First-principles data

Formula & Space group & Method & Result \\
\hline
BaPbMn2O6 & P-6m2 & GGA-PBE & hole mass (harmonic mean over directions) 2.457 m_e; largest spin moment on one atom 2.723 μB \\
PtB & P6₃/mmc, #194 & r²SCAN & energy of formation 0.20 eV/atom \\